| Crystal | Space group | Functional | Remark | Elastic constant C44 [GPa] | Poisson's ratio (Hill average) | Longitudinal speed of sound in a polycrystal [km/s] | Transverse speed of sound in a polycrystal [km/s] | Elastic Debye temperature [K] |
|---|---|---|---|---|---|---|---|---|
| Ca2SnBiO6 | R3 | MACE-MPA-0 (machine-learned potential) | - | 57.21 | 0.300 | 5.681 | 3.034 | 414.8 |
| Ru2CoPt4Al | P4/mmm, tetragonal | PET-OMat-S (machine-learned potential) | not the ground state | 118.4 | 0.302 | 4.793 | 2.551 | 349.0 |